BeCl₂ (R3m, No. 160) was studied in r²SCAN+rVV10, where its D_calc equals 2.29 g/cc, its decomposition energy (negative if stable) equals 248 meV atom⁻¹ and its cohesive energy equals 3.63 eV per atom. When BeCl2 (phase not stated) is measured, the density is 1.9 g/cm³ (specific gravity) and the cohesive energy is 3.66 eV per atom (heats of formation). Within r2SCAN, half-Heusler MgPtSb (F-43m) is found to have a modulus of rigidity (G) of 40 GPa and an E of 106 GPa. Within revTPSS, Pd3Ag3Zn2Al4 (P-3m1) is found to have a D_calc of 8.30 g/cc and a N(E_F) of 0.26 per eV per atom. La on the Sr site (LaSr) in Sr₃HfO₅ (P4/mbm, No. 127) was studied in the study of a defect in HSE06 (with r²SCAN+rVV10's lattice and size correction), where its E_C − E_D for La (HSE06) equals 0.04 eV, its E_A − E_VBM of the defect (HSE06) equals 5.11 eV and its HSE06 depth of the defect's deepest level from the nearer band edge equals 0.04 eV. K₂(SH)(SeH) (Pm, No. 6) was studied in HSE06, where its theoretical minimum direct band gap equals 3.99 eV, its theoretical band gap in the presence of spin-orbit coupling equals 3.90 eV, its D_calc equals 2.10 g/cc and its decomposition energy (negative if stable) equals 3 meV atom⁻¹. Within HSE06, LiCuZnAl2Se2S3 (C2221) is found to have an average volume per atom of 20.5 Å3/atom. Within r2SCAN, Ba₄Zn₄Ge₁₉(1 1 1) (I-43m, No. 217) (remark: may be polar) is found to have a specific surface energy of 0.84 J/m^2. Na₃Fe₃Te₂O₁₂ garnet was studied in r²SCAN+rVV10, where its modulus of rigidity (G) equals 49 GPa and its E equals 127 GPa. Within r²SCAN+rVV10, TlCaF₅·H₂O(1 0 0) (Cm, No. 8) (remark: may be polar) is found to have a specific surface energy of 0.52 J/m^2. Within HSEsol, CuMg₂AlTe₄ (I-4, No. 82) is found to have a total magnetic moment per atom of 0.00 Bohr magnetons per atom. Within r2SCAN, ordered Mg₀.₇₅Zn₀.₂₅CoSn₀.₂₅Ge₀.₇₅ (P4/nmm, No. 129) is found to have a D_calc of 6.35 g/cc, a decomposition energy (negative if stable) of 29 meV atom⁻¹, a cohesive energy of 3.51 eV per atom and a N(E_F) of 0.47 per eV per atom. NaBe₆Sc₄Si₁₂O₃₆(10-10) (P6/m, No. 175) was studied in r2SCAN, where its specific surface energy equals 1.39 J/m^2. Bi₇O₈(SO₄)₃ (P1, No. 1) was studied in r2SCAN, where its average volume per atom equals 13.2 Å3/atom. The (001) surface of Ta7Ni18Pd3 (P21/m) (no spin) was studied in r2SCAN, where its specific surface energy equals 1.72 J/m^2. RhPd₃ZnIn₃ (Fd-3m, No. 227) was studied in r²SCAN+rVV10, where its modulus of rigidity (G) equals 30.8 GPa and its E equals 86.7 GPa. Within r2SCAN, AlMo₄N₆ (P-31m, No. 162) is found to have a D_calc of 7.44 g/cc and a cohesive energy of 5.71 eV per atom.